First-principles data

Calculations on tetragonal CeFe₂Si₂ (I4/mmm) with DFT (r2SCAN) yield a magnetic moment of 1.19 μB per atom.